DFT results

formula	symmetry	case	functional	bulk modulus K [GPa]
PbHg2STe2	P3m1	-	PBEsol	29
ZrNiCuSi2	I-4m2	-	r2SCAN	171
In4Al2SbAs5	P3m1	-	PBEsol	57
Sr2TaO4	I4/mmm	-	PBEsol	143
Ti3Si5C8	P3m1	-	PET-OMAD-S (machine-learned potential)	187
CrRhPtPd	P4mm	-	MACE-MPA-0 (machine-learned potential)	212
Ta6Zr6PdPt3	R3	-	MACE-MPA-0 (machine-learned potential)	175
TiInCl6	R-3	-	SevenNet-l3i5 (machine-learned potential)	18
HgSiSe	P3m1	-	PBEsol	46
Nb8Au	I4/mmm	-	SevenNet-0 (machine-learned potential)	174
CaCo2Pb2	I4/mmm	-	PBEsol	75
BaAl2Ga2O7	P63/m	at 4.5 GPa	MACE-MPA-0 (machine-learned potential)	158